Formula; System; Theory; Remark; Result
Si(100)-(2×1), with one F on each dimer atom; "etch step (*Si)2GeF2 + HF(g) → (*Si)GeF3 + *SiH (HF breaking the Ge-Si back bond; once the site has reacted with 1 F2; Ge in place of the reacting Si atom), 1.18 nm² cell"; transition-state theory on r²SCAN+rVV10; this method missed its lab check on barriers; "log10 of the rate of crossing the barrier in s⁻¹ (from the gas at 1 Torr, per free site, 25 °C) -18.3; log10 of the rate of crossing the barrier in s⁻¹ (from the gas at 1 Torr, per free site, 250 °C) -9.3; log10 of the rate of crossing the barrier in s⁻¹ (from the gas at 1 Torr, per free site, 600 °C) -4.3; log10 of the rate constant of crossing the barrier in s⁻¹ (from the adsorbed state, 25 °C) -14.7; log10 of the rate constant of crossing the barrier in s⁻¹ (from the adsorbed state, 250 °C) -3.1; log10 of the rate constant of crossing the barrier in s⁻¹ (from the adsorbed state, 600 °C) 3.0"
hydroxylated (101) surface of α-cristobalite SiO₂, 4.9 OH nm⁻², all single silanols; "reaction O-HfCl3* + MeOH → O-HfCl2(OMe)* + HCl (co-reactant's ligand exchange; following O-H* + HfCl4 → O-HfCl3* + HCl; the grafted Hf is bonded to one O and one OH of the surface), periodic surface cell, 1.63 nm²"; transition-state theory on rev-vdW-DF2//r²SCAN+rVV10; "r2SCAN+rVV10 missed its lab check on barriers; the products lie above the transition state"; "log10 of the rate of crossing the barrier in s⁻¹ (from the gas at 1 Torr, per free site, 200 °C) 2.5; log10 of the rate of crossing the barrier in s⁻¹ (from the gas at 1 Torr, per free site, 300 °C) 2.2; log10 of the rate of crossing the barrier in s⁻¹ (from the gas at 1 Torr, per free site, 400 °C) 2.0; log10 of the rate constant of crossing the barrier in s⁻¹ (from the adsorbed state, 100 °C) 1.2; log10 of the rate constant of crossing the barrier in s⁻¹ (from the adsorbed state, 200 °C) 3.6; log10 of the rate constant of crossing the barrier in s⁻¹ (from the adsorbed state, 300 °C) 5.2"